We ran PBEsol on antiperovskite Ca₃GeN (wavelength: 633, thickness: 10) and found that its yellowness b* is -15, its chroma C* is 18, its share of sunlight that a flat surface absorbs is 66 %, its transmittance of daylight through a film 10 nm thick is 74 %, its width of the hyperbolic range of photon energy is 0.00 eV and its contrast of the reflectance between polarisations at 633 nm is 0 points.

We ran PBEsol on NbSnTi₂ in Cmcm, No. 63 (wavelength: 633, thickness: 10) and found that its yellowness b* is 3, its chroma C* is 3, its share of sunlight that a flat surface absorbs is 43 %, its transmittance of daylight through a film 10 nm thick is 20 %, its width of the hyperbolic range of photon energy is 0.00 eV and its contrast of the reflectance between polarisations at 633 nm is 6 points.

We ran PBEsol on Cu₂Se₂Te in C2/m, No. 12 (wavelength: 555, thickness: 200) and found that its yellowness b* is 3, its chroma C* is 3, its share of sunlight that a flat surface absorbs is 43 %, its transmittance of daylight through a film 200 nm thick is 0.00 %, its width of the hyperbolic range of photon energy is 1.07 eV and its contrast of the reflectance between polarisations at 555 nm is 51 points.

When Al₇Au₃Ho in R3̄c, No. 167 (wavelength: 633, thickness: 10) is calculated with PBEsol, the yellowness b* is 0.0, the chroma C* is 1, the share of sunlight that a flat surface absorbs is 40 %, the transmittance of daylight through a film 10 nm thick is 13 %, the width of the hyperbolic range of photon energy is 0.00 eV and the contrast of the reflectance between polarisations at 633 nm is 3 points.

When BCo₂Nb in P2₁/c, No. 14 (wavelength: 920, thickness: 10) is calculated with PBEsol, the yellowness b* is -1, the chroma C* is 1, the share of sunlight that a flat surface absorbs is 41 %, the transmittance of daylight through a film 10 nm thick is 15 %, the width of the hyperbolic range of photon energy is 0.00 eV and the contrast of the reflectance between polarisations at 920 nm is 6 points.

When DyIr₂Si₂ in P4/nmm, No. 129 (wavelength: 633, thickness: 10) is calculated with r2SCAN, the yellowness b* is 5, the chroma C* is 5, the share of sunlight that a flat surface absorbs is 45 %, the transmittance of daylight through a film 10 nm thick is 30 %, the width of the hyperbolic range of photon energy is 0.00 eV and the contrast of the reflectance between polarisations at 633 nm is 20 points.

We ran r2SCAN on P₄Ru₆Sc in P6̄m2, No. 187 (wavelength: 633, thickness: 10) and found that its yellowness b* is -1, its chroma C* is 1, its share of sunlight that a flat surface absorbs is 44 %, its transmittance of daylight through a film 10 nm thick is 18 %, its width of the hyperbolic range of photon energy is 0.16 eV and its contrast of the reflectance between polarisations at 633 nm is 13 points.

When Cu₃PtSr₄ in Pmm2, No. 25 (wavelength: 633, thickness: 10) is calculated with PBEsol, the yellowness b* is 11, the chroma C* is 11, the share of sunlight that a flat surface absorbs is 44 %, the transmittance of daylight through a film 10 nm thick is 42 %, the width of the hyperbolic range of photon energy is 0.00 eV and the contrast of the reflectance between polarisations at 633 nm is 21 points.

We ran PBEsol on Ca₇N₂Sb₃ in I4/mmm, No. 139 (wavelength: 633, thickness: 10) and found that its yellowness b* is -9, its chroma C* is 9, its share of sunlight that a flat surface absorbs is 71 %, its transmittance of daylight through a film 10 nm thick is 63 %, its width of the hyperbolic range of photon energy is 0.00 eV and its contrast of the reflectance between polarisations at 633 nm is 2 points.

We ran PBEsol on Sn₃Sr₅ in I4/mcm, No. 140 (wavelength: 633, thickness: 10) and found that its yellowness b* is 8, its chroma C* is 9, its share of sunlight that a flat surface absorbs is 51 %, its transmittance of daylight through a film 10 nm thick is 25 %, its width of the hyperbolic range of photon energy is 0.00 eV and its contrast of the reflectance between polarisations at 633 nm is 2 points.

When Co₅FeGa₄ in R3̄m, No. 166 (wavelength: 555, thickness: 200) is calculated with r2SCAN, the yellowness b* is 7, the chroma C* is 9, the share of sunlight that a flat surface absorbs is 42 %, the transmittance of daylight through a film 200 nm thick is 0.00 %, the width of the hyperbolic range of photon energy is 0.04 eV and the contrast of the reflectance between polarisations at 555 nm is 7 points.

When AgNd₂Rh in P2₁/m, No. 11 (wavelength: 300, thickness: 10) is calculated with r2SCAN, the yellowness b* is 2, the chroma C* is 2, the share of sunlight that a flat surface absorbs is 43 %, the transmittance of daylight through a film 10 nm thick is 24 %, the width of the hyperbolic range of photon energy is 0.00 eV and the contrast of the reflectance between polarisations at 300 nm is 5 points.